Calculated properties

Experimentally, AuCu (AuCu I, P4/mmm) has a formation enthalpy of -17.9 kJ/mol (298 K). MACE-MPA-0 (machine-learned potential) predicts that hexagonal Au-Cu compound AuCu in P63/mmc has a formation energy from the elements of 0.2 eV per atom.
PBE+rVV10L gives cubic Ta3TiSi4 (tantalum titanium silicide) in Pm-3m (remark: doubtful: it includes the strain energy of another functional's geometry) a formation energy from the elements of -0.2 eV per atom.
PBE+U predicts that tetragonal CdFeF4 (cadmium iron fluoride) in I4/mcm has a magnetic moment of 0.0 μ_B/atom.
RPBE gives tetragonal MgTa2O6 (magnesium tantalum oxide) in P-421m a directionally averaged hole effective mass (harmonic mean) of 2.197 m₀.